Calculated properties

Compound; Symmetry; Case; Theory; Remark; Result
bare Ru(0001); -; "(diisopropylamino)silane adsorbed on a full inhibitor layer of aniline (bound by aniline → C6H6N* + ½ H2; 1.9 per nm²), less one molecule per cell,, 1.57 nm² cell"; transition-state theory on rev-vdW-DF2//r²SCAN+rVV10; "not checked against measurements; with estimated vibrations"; "Arrhenius activation energy E_a,des for desorption of the intact molecule, T = 250 °C 3.30 eV; common logarithm of k_des in s⁻¹ for the molecularly adsorbed species leaving intact at 150 °C -21.3; common logarithm of k_des in s⁻¹ for the molecularly adsorbed species leaving intact at 250 °C -13.8; common logarithm of k_des in s⁻¹ for the molecularly adsorbed species leaving intact at 350 °C -8.7"
gas-phase reaction Ru(CH3)Cp(CO)2 → Ru(CH3)Cp(CO) + CO; -; -; a collision-limit estimate on PBE0-D3(BJ) with Lindemann falloff; not checked against measurements; log10 of the upper limit to the rate constant in s⁻¹ at 300 °C in 100 Pa of N2 -1.6
V_O filled by one H in amorphous In-Zn-O, In:Zn = 1:3; -; mean over sites; DD-PBE0; "a learned potential made the glass; not checked against measurements"; "energy change per H on filling the vacancy from H2 gas (negative if energy is released), charge state 0 when empty and +1 when filled, E_F = E_C -0.33 eV; energy change per H on filling the vacancy from H2 gas (negative if energy is released), charge state +2 when empty and +1 when filled, E_F = E_C -0.65 eV"
non-crystalline In–Ga–Zn oxide with [In]:[Ga]:[Zn] = 1:3:2; -; O atom (neighbours Ga at 1.83 Å (which has 4 O), Ga at 1.87 Å (5 O), Ga at 1.96 Å (5 O)), defect-free, quenched sample 1, 1 eV broadening, energy scale calibrated to ZnO's measured peak; LAK with a full core hole on r²SCAN geometries; "not checked against measurements; a learned potential made the glass"; "absolute height of the 1st of 2 peaks in the oxygen K-edge absorption spectrum 1.17 Mb; absolute height of the 2nd of 2 peaks in the oxygen K-edge absorption spectrum 0.86 Mb"
AlRu; No. 221; isolated [100] nanowire with a diameter of 0.95 nm, made, 16 atoms per repeat, as Al8Ru8, 300 K, current along the wire; r²SCAN; "not checked against measurements; magnetic here, unlike the bulk, perhaps spuriously; functionals differ widely on its moments"; "Sharvin conductance 11.0 G₀; conductance per unit cross-section in the ballistic limit 1.20 ×10¹⁵ S/m²; ballistic G/A as a fraction of the bulk value 0.949; CRTA conductivity divided by the bulk value at identical τ 0.769; G↑/(G↑ + G↓) in the ballistic limit (↑ = majority spin) 45 %"
an isolated pair of neutral Be and Ne atoms; -; lowest electronic state found, classical scattering by the repulsive part of the potential, by centre-of-mass energy; scalar-relativistic CCSD(T); not checked against measurements; "momentum transfer cross-section σ_mt at a collision energy of 100 eV 1.24 Å²; momentum transfer cross-section σ_mt at a collision energy of 300 eV 0.610 Å²; momentum transfer cross-section σ_mt at a collision energy of 1000 eV 0.199 Å²; momentum transfer cross-section σ_mt at a collision energy of 3000 eV 0.0628 Å²"
gaseous RuF2(OH); -; name: difluoro(hydroxo)ruthenium; PBE0-D3(BJ)//ωB97X-D3(BJ); "not checked against measurements; a ground state's spin is unsure; not a one-electron transition, so may not be a spectrum's first strong band"; anion vertical detachment energy 3.03 eV
CaRh6As4; P-6m2; r2SCAN structure; HSE06 + Boltzmann transport with a constant mean free path; the same calculation in r2SCAN missed its lab check; "weak-field ordinary Hall coefficient at 295 K with the magnetic field along the a axis -0.554 ×10⁻¹⁰ m³/C; R_H (ordinary, B → 0, B ∥ c, T = 295 K, negative if electron-like) 3.22 ×10⁻¹⁰ m³/C; 295 K ordinary Hall coeff. (low field, avg. over directions, − for electrons, + for holes) 0.705 ×10⁻¹⁰ m³/C"
ZnGaInO4; No. 10; substitutional rhodium on the gallium site (Rh_{Ga}), with its cations ordered, net spin 0 μB at charge +2 and 1 μB at charge +1; HISS + one-dimensional multiphonon theory with HSE06 coupling; such values missed their lab check badly, and real capture can be far faster; hole capture cross section by direct multiphonon emission at 300 K for the defect in charge state +1 5.7e-19 cm²
substitutional Nb on the B site (Nb_B) in freestanding monolayer h-BN; -; -; dielectric-dependent range-separated hybrid r²SCAN; "the conduction band edge is a weakly bound state; such values missed their lab check"; "double donor level (2+/+) below E_c 8.00 eV; donor ionization energy (+/0) 4.72 eV; acceptor level (0/-) below E_c 1.84 eV"
fluorinated monoclinic HfO2(-111) with a surface F density of 18.3 × 10¹⁴ cm⁻²; -; "Cl atom (bonded to Hf; one of 3 alike) of intact adsorbed HfCl4, coverage 0.76 per nm²"; r²SCAN+rVV10; "the surface is metastable, as it has a lower form; partly dissociated, with a bond stretched by over 18%; a bond of the surface opens"; "bond distance R(Cl–Hf) 2.31 Å; z − z(top heavy atom of the adsorbate-free surface) 1.8 Å"
InCl2 + SiH3O dissociation channel of the isolated InCl2(OSiH3) molecule; -; -; CCSD(T)//ωB97X-D3(BJ); not checked against measurements; dissociation energy at 0 K 3.81 eV
ZB GaAs; -; substitutional tantalum on the gallium site (Ta_{Ga}); DD-RSH-CAM; -; q_min (lowest stable charge state) 0.00 e
CuCl2(001); -; top Cu atom (originally bonded to 4 Cl) carrying 2 HCOO (the surface has 2 Cl fewer), 1.67 nm² cell; r²SCAN+rVV10; "a lower magnetic state may exist; a state may be metastable"; "q_Bader(Cu) 1.13 e; total ligand charge from Bader analysis -1.21 e; distance the Cu atom is displaced outwards 0.00 Å; shortest copper–surface bond length 2.25 Å; number of bonds still linking the Cu atom to the surface 2"
tetragonal rutile SnO2; -; substitutional palladium on the tin site (Pd_{Sn}), in the growth that favours it most, with chemical potentials relative to the elements of -0.08 eV for Pd and -3.41 eV for Sn; r²SCAN with HSE06 band edges; not checked against measurements; "formation energy at the VBM for charge state +1 0.47 eV; formation energy at the VBM for charge state 0 1.22 eV; formation energy at the VBM for charge state -1 4.35 eV; defect formation energy with E_F halfway between the VBM and CBM 1.22 eV"
dissociation of adsorbed CH3C(CH)OH into adsorbed CH3C(CH)O and H on Ir(111); -; -; rev-vdW-DF2; -; "TS O···H distance (bond cleavage) 1.42 Å; TS imaginary mode frequency with a frozen slab (absolute value) 625 cm⁻¹; transition-state net Bader charge of the adsorbate -0.13 e; change in forward activation energy on including zero-point energy -0.24 eV"